{"compound": "ordered AlP0.5As0.5", "space_group": "R3m, rhombohedral", "system": "(11-20) face, 17.7 Å slab", "method": "DFT-PBEsol", "E_surf [J/m^2]": 0.89}
{"compound": "AlB2N3", "space_group": "P3m1, trigonal", "system": "(11-20) face, 4.1 Å slab", "method": "PET-MAD-S 1.6 (machine-learned potential)", "E_surf [J/m^2]": 1.79}
{"compound": "PdNiGeSi", "space_group": "Pmn21", "system": "(100) surface, 6.8 Å film", "method": "PET-OMat-S (machine-learned potential)", "E_surf [J/m^2]": 1.22}
{"compound": "L12 PtNi3", "space_group": "Pm-3m", "system": "(111) surface, 10.6 Å film", "method": "DFT-PBEsol", "remark": "doubtful: it includes the strain energy of another functional's geometry", "E_surf [J/m^2]": 2.15}
{"compound": "scheelite-type strontium molybdate", "system": "(001) face, 6.1 Å slab", "method": "SevenNet-l3i5 (machine-learned potential)", "E_surf [J/m^2]": 0.37}
{"compound": "ordered ZrSi0.5Ge0.5", "space_group": "P21/m, monoclinic", "system": "(010) face, 7.7 Å slab", "method": "rev-vdW-DF2", "remark": "doubtful: it includes the strain energy of another functional's geometry", "E_surf [J/m^2]": 1.89}
{"compound": "rock-salt yttrium bismuthide", "space_group": "Fm-3m, cubic", "system": "(001) face, 6.3 Å slab", "method": "DFT-PBE", "E_surf [J/m^2]": 0.46}
{"compound": "Na2LiGaAs2", "space_group": "Cmce, orthorhombic", "system": "(110) face, 9.2 Å slab", "method": "MACE-MPA-0+D3(BJ) (machine-learned potential)", "E_surf [J/m^2]": 0.79}